{"compound": "Sr₂TiAlO₆", "space_group": "Fm3̄m", "system": "yttrium substitutional on strontium, on 1 of 8 sublattice sites", "method": "v2-sregTM", "average DOS within approximately ±0.4 eV of the Fermi level [states/eV per atom]": 0.379}
{"compound": "VNi₂Ga", "space_group": "P4/mmm", "system": "(110) facet, slab thickness = 3.7 Å", "method": "GGA-PBEsol", "work function Φ [eV]": 4.50}
{"compound": "SrCa₂Zn₅Ga₄", "space_group": "C2", "method": "GGA-PBEsol", "bulk modulus K [GPa]": 60}
{"compound": "RbK2OsO4", "space_group": "I-4m2", "system": "(100) surface, 6.3 Å film", "method": "HSE", "electron affinity [eV]": 2.41}
{"compound": "Sc₃RuPt₂", "system": "slab model of the (101̄0) surface, around 12 Å thick, {211} surface in the parent cubic setting, substitutional Pd on the outermost Pt sites", "method": "MS1", "work function Φ [eV]": 3.31}
{"compound": "Co₆Fe₃Al₂In", "space_group": "Immm", "method": "PBEsol+DMFT", "long-time d-shell moment in the paramagnet (maximum over sites) [Bohr magnetons]": 2.590, "highest instantaneous on-site magnetic moment of the d electrons [Bohr magnetons]": 2.791}
{"compound": "Ti₂NbCN₂", "space_group": "I4mm", "system": "(100) facet, slab thickness = 9.1 Å", "method": "r²SCAN", "average DOS within approximately ±0.2 eV of the Fermi level [states/eV per atom]": 0.408}
{"compound": "Ba₃AlN₃", "space_group": "P6₃/m", "method": "r²SCAN+D3(BJ)-ATM+SOC", "formation energy from the elements [eV/atom]": -0.91}
{"compound": "Li₄Ca₂MgSi₂N₆", "space_group": "C2/m", "method": "M06-2X", "theoretical maximum bandgap in the neighbourhood of the Fermi energy [eV]": 7.316, "theoretical E_gap (HOMO-LUMO) [eV]": 7.316}
{"compound": "ordered In₀.₂₅Ga₀.₅Al₀.₂₅P", "space_group": "P3m1", "system": "thallium substitutional on indium, on 1 of 4 sublattice sites", "method": "HSE", "substitutional energy [eV]": 1.09}
{"compound": "Cr₄SnS₈", "space_group": "F4̄3m", "system": "(001) facet, slab thickness = 10.0 Å", "method": "r²SCAN", "ionisation energy [eV]": 5.55}
{"compound": "ordered CdS₀.₂₅Se₀.₇₅", "space_group": "Pmm2", "system": "phosphorus substitutional on sulfur, on 1 of 4 sublattice sites", "method": "vdW-DF2", "remark": "doubtful: it includes the strain energy of another functional's geometry", "substitutional energy [eV]": 2.16}
{"compound": "Rh₇Pt₂", "space_group": "P3̄1m", "system": "(0001) facet, slab thickness = 19.8 Å", "method": "GGA-PBEsol", "theoretical band gap [eV]": 0.00}
{"compound": "Cr2Rh", "space_group": "Fd-3m", "system": "V substituting for Cr, 1 in 16", "method": "r²SCAN", "average DOS within approximately ±0.4 eV of the Fermi level [states/eV per atom]": 0.791}
{"compound": "La₆MoO₁₂", "space_group": "R3̄", "system": "sulfur substitutional on oxygen (next to 1 Mo), doped with 2.78% sulfur", "method": "HSE", "length of lattice vector a [Å]": 10.30, "length of lattice vector c [Å]": 10.01, "average distance from the impurity site to its closest neighbour [Å]": 2.516, "relative change in mean atomic volume [%]": 2.043}
{"compound": "Al", "space_group": "I4/mmm", "method": "optB86b-vdW", "theoretical band gap [eV]": 0.00, "expt.": "Al (Fm-3m): band gap = 0 eV (a metal, no gap)"}
{"compound": "MnC2O6", "space_group": "R-3", "system": "sheet, 4 layers", "method": "HSE", "magnetic moment per atom [Bohr magnetons per atom]": 0.33}
{"compound": "Cd₄Zn₂SeS₃Te₂", "space_group": "Cm", "method": "GGA-PBEsol", "mean atomic volume [A^3/atom]": 26.4}
{"compound": "Hg3Mg2S4Se", "space_group": "Imm2", "method": "r²SCAN-L", "remark": "doubtful: it includes the strain energy of another functional's geometry", "formation energy from the elements [eV/atom]": -0.60}
{"compound": "Rb₂AgNiF₆", "space_group": "Fm3̄m", "system": "(110) facet, slab thickness = 5.9 Å", "method": "HSE", "highest spin magnetic moment among all atomic sites [Bohr magnetons]": 0.918}
{"compound": "Sr₂SbAsO₆", "space_group": "C2/m", "method": "HSE12s", "electron band mass [m_e]": 0.31}
{"compound": "PtCuAl4", "space_group": "C2/m", "system": "neutral Al vacancy (next to 1 Cu and 3 Pt), 36-atom cell", "method": "DFT-LDA", "remark": "doubtful", "average DOS within approximately ±0.4 eV of the Fermi level [states/eV per atom]": 0.352}
{"compound": "HfIr₂Zn", "space_group": "Fm3̄m", "system": "lithium substitutional on zinc, on 1 of 8 sublattice sites", "method": "HSE", "substitutional energy [eV]": 0.26}
{"compound": "Ga₄As₃Bi", "space_group": "C2", "system": "indium substitutional on gallium (next to 2 As and 2 Bi), on 1 of 24 sublattice sites", "method": "HSE", "remark": "doubtful: it includes the strain energy of another functional's geometry", "substitutional energy [eV]": 0.50}
{"compound": "TaSn₂Se₆", "space_group": "C2/m", "system": "two-dimensional structure, 1 monolayer", "method": "MS-PBEl", "remark": "doubtful: it includes the strain energy of another functional's geometry", "formation energy from the elements [eV/atom]": -0.44}
{"compound": "Ba₄In₂O", "space_group": "I4₁/amd", "system": "(001) facet, slab thickness = 7.6 Å", "method": "HISS", "theoretical band gap [eV]": 0.00}
{"compound": "Cs₂NiPo₂", "space_group": "Immm", "system": "(010) facet, slab thickness = 12.6 Å", "method": "GGA-PBEsol", "surface formation energy [J/m^2]": 0.31}
{"compound": "FrLi₂As", "system": "slab model of the (010) surface, thickness t ≈ 14 Å (ordered-cell indices), Ag substitution at the outermost Li sites", "method": "GGA-PBEsol", "theoretical band gap [eV]": 0.36}
{"compound": "LaYCu2", "space_group": "Fm-3m", "system": "(110) surface, 7.5 Å film", "method": "PET-OMat-S (machine-learned potential)", "surface formation energy [J/m^2]": 0.82}
{"compound": "ordered AuAsSe₀.₂₅S₀.₇₅", "space_group": "P1", "method": "SevenNet-l3i5 (machine-learned potential)", "remark": "doubtful: it includes the strain energy of another functional's geometry", "formation energy referenced to the Pca21 phases of AuAsS and AuAsSe [meV per atom]": 0.787}
{"compound": "Ti₃TaCo₈", "space_group": "R3m", "system": "neutral vacancy on the cobalt sublattice (site 2 of 4), simulation box of 36 atoms", "method": "GGA-PBEsol", "average DOS within approximately ±0.4 eV of the Fermi level [states/eV per atom]": 1.352, "M_tot per cell [Bohr magnetons]": 0.000, "highest spin magnetic moment among all atomic sites [Bohr magnetons]": 0.000}
{"compound": "Pd₂Ni₃PtSi₄", "space_group": "Amm2", "method": "DFT-LDA", "remark": "doubtful: it includes the strain energy of another functional's geometry", "formation energy referenced to the P4/mbm phases of PdNi₂Si₂ and PdPt₂Si₂ [meV per atom]": 21.04}